perturbation theory (r2SCAN) gives the silver cadmium phosphide Ag2CdP8 (No. 14) (temperature: 300, bands: hse06, carriers: holes, doping: 19) an AMSET input high-frequency relative permittivity of 12.1.

perturbation theory (r2SCAN) predicts that ordered CdSb0.5As0.5 (No. 29) (temperature: 600, bands: hse06, carriers: holes, doping: 19) has an AMSET input high-frequency relative permittivity of 19.7.